Simulation summary

Q: What does MACE-MPA-0 (machine-learned potential) give for Ni5Ag3 [Fmmm, orthorhombic]?
A: The compression modulus is 131 GPa.

Q: What does HISS give for a platinum-for-cobalt substitution in full-Heusler Co2FeAl (on 1 of 16 sublattice sites)?
A: The M_tot per cell is 43.94 Bohr magnetons and the maximum local spin moment is 3.308 Bohr magnetons.

Task: estimate the HSE12 result for Y3Sc2InN6 [C2/m, monoclinic].
Answer: computed Eg 2.02 eV

Task: estimate the WC result for a scandium-for-cadmium substitution in CdO (cadmium oxide) [Fm-3m, cubic] (on 1 of 16 sublattice sites).
Answer: mean density of states in a window of roughly ±0.4 eV centred on EF 0.042 states/eV per atom

Task: estimate the r2SCAN+rVV10 result for Cr2Co3Ir3 [Fmmm, orthorhombic] (remark: doubtful).
Answer: formation energy -0.08 eV atom⁻¹

Task: estimate the MACE-MPA-0 (machine-learned potential) result for a tin-for-bismuth substitution in NaMnBi [P4/nmm, tetragonal] (on 1 of 8 sublattice sites) (remark: doubtful).
Answer: substitution energy 0.26 eV

Task: estimate the PBEsol result for Ba3Sr2Ca [Cmmm].
Answer: lowest optical phonon frequency at Γ (imaginary shown as negative) 25.81 cm-1

Q: What does r2SCAN+SOC give for a neutral In vacancy in Sr2In2Bi2As [C2/m] (28-atom cell, from the pure elements) (remark: doubtful: it includes the strain energy of another functional's geometry)?
A: The defect formation enthalpy ΔHf is 0.86 eV.

Task: estimate the HSE06 result for a (110)-oriented surface of MnFe3PtNi3 [P4mm, tetragonal] (d_slab = 5.5 Å).
Answer: net magnetization 2.11 μ_B/atom

Q: What does PET-MAD-S 1.6 (machine-learned potential) give for a lead-for-aluminum substitution in Ti3ZnAl2 [P4/mmm, tetragonal] (on 1 of 18 sublattice sites)?
A: The substitution energy is 1.27 eV.

Task: estimate the LDA result for a 2D sheet of SnZnS2 [P63mc, hexagonal] (3-layer) (remark: doubtful).
Answer: vacuum work function 3.62 eV

Q: What does r2SCAN give for a tin-for-molybdenum substitution in tetragonal barium molybdate (on 1 of 8 sublattice sites)?
A: The cell parameter a is 5.646 Å, the unit cell dimension c is 12.72 Å, the doped-site bond distance d_avg, averaged over the 4 nearest neighbours is 1.957 Å and the per-atom volume change ΔV/V0 is 0.838 %.

Task: estimate the rev-vdW-DF2 result for a (10-11)-oriented surface of Li4BaAs2 [R-3m, rhombohedral] (d_slab = 11.4 Å) (remark: doubtful: it includes the strain energy of another functional's geometry).
Answer: γ_surf 0.60 J/m2

Task: estimate the PBEsol result for the (10-11) surface of Ir2Rh [P-3m1] (11.0 Å film).
Answer: γ_surf 3.22 J/m2

Task: estimate the r2SCAN+SOC result for RhHg2 [P4/mmm, tetragonal].
Answer: mean density of states in a window of roughly ±0.4 eV centred on EF 0.387 states/eV per atom

Task: estimate the WC result for a (100)-oriented surface of BaScSi [P4/nmm, tetragonal] (d_slab = 4.8 Å).
Answer: mean density of states in a window of roughly ±0.2 eV centred on EF 1.704 states/eV per atom

Q: What does HSE06 give for Hf4Mn2Fe5Co [C2/m]?
A: The net magnetization is 1.27 μ_B/atom.

Q: What does HSE06 give for a neutral phosphorus vacancy (site 3 of 5) in In3Al3P5As [Pmm2, orthorhombic] (periodic cell with 24 atoms)?
A: The computed max. energy gap near EF is 0.788 eV and the computed E_LUMO − E_HOMO is 0.000 eV.

Q: What does GAM give for Zr4Rh4Sb3As [P-43m, cubic]?
A: The direction-averaged hole mass mh (harmonic mean) is 0.440 m_e, the arithmetic mean of the Voigt and Reuss shear moduli is 60.83 GPa, the E_VRH is 157.1 GPa, the highest Γ-point phonon frequency of the simulation cell is 215.3 cm-1, the E_mix (ref. ZrRhSb and ZrRhAs, both F-43m) is 12.90 meV per atom and the Poisson's ratio (Hill) is 0.291.

Q: What does HSE12s give for Nb3TiC2Ge2 [P3m1, trigonal]?
A: The computed Eg is 0.00 eV.

Q: What does PBEsol give for ScZr4 [C2/m, monoclinic]?
A: The mean density of states in a window of roughly ±0.4 eV centred on EF is 1.397 states/eV per atom.

Q: What does PET-MAD-S 1.6 (machine-learned potential) give for a hafnium-for-yttrium substitution (12-fold site) in Y4O [Pm-3m, cubic] (on 1 of 32 sublattice sites)?
A: The substitution energy is 0.42 eV.

Q: What does r2SCAN give for a gallium-for-boron substitution in Rh6BSn4 [P63/mmc, hexagonal] (on 1 of 4 sublattice sites)?
A: The substitution energy is 1.83 eV.

Task: estimate the BEEF-vdW result for Bi substituting for Te (next to 1 Cd and 3 Hg) in Cd2HgZnTe4 [R3m] (1 in 16) (remark: doubtful: the moment doesn't fit the electron count, so bands are partly filled on this k-mesh).
Answer: M_tot per cell 0.556 Bohr magnetons and maximum local spin moment 0.113 Bohr magnetons

Q: What does PET-OMat-S (machine-learned potential) give for a nickel-for-rhodium substitution in Hf2RhAl3 [R-3m, rhombohedral] (on 1 of 4 sublattice sites)?
A: The substitution energy is 0.82 eV.

Task: estimate the SevenNet-l3i5+D3(BJ) (machine-learned potential) result for a (010)-oriented surface of In2HfSiO7 [Cm, monoclinic] (d_slab = 8.8 Å).
Answer: γ_surf 1.17 J/m2

Q: What does HSE06 give for a (100)-oriented surface of FrTl2Cl3 [I4/mmm, tetragonal] (d_slab = 4.7 Å)?
A: The ionisation energy is 6.07 eV.

Q: What does r2SCAN give for a neutral xenon interstitial in La5Pb3Se [P63/mcm, hexagonal] (periodic cell with 36 atoms)?
A: The mean density of states in a window of roughly ±0.4 eV centred on EF is 0.664 states/eV per atom.

Q: What does HSE06 give for a 2D sheet of RhPoBr?
A: The ionisation energy is 5.90 eV.

Q: What does r2SCAN give for a (001)-oriented surface of BiF2Cl [Cmcm, orthorhombic] (d_slab = 3.6 Å)?
A: The γ_surf is 0.35 J/m2.

Q: What does HSE06 give for a (110)-oriented surface of Ni2AuCu [P4mm, tetragonal] (d_slab = 5.7 Å) (remark: doubtful)?
A: The vacuum work function is 4.50 eV.

Q: What does PBEsol+DMFT give for a neutral phosphorus-on-nickel antisite defect in SrCoNiP2 [I-4m2, tetragonal] (periodic cell with 25 atoms)?
A: The largest screened d-shell local moment in the paramagnetic phase is 0.266 Bohr magnetons and the instantaneous d-shell moment (maximum over sites) is 1.397 Bohr magnetons.